DFT results

We ran DFT-HSE06 on intermetallic VPd₅ [Cmmm] and found that its average volume per atom is 14.9 Å^3/atom.
We ran DFT-HSE06 on Li4TiS4 [I-42m] and found that its average volume per atom is 20.5 Å^3/atom.